DFT results

[PBE] 2H-copper indium oxide, +3.6% equibiaxial strain in (0001), other strain components zero (remark: doubtful: the gap is so narrow that the bands may be crossed or inverted): calculated band gap = 0.03 eV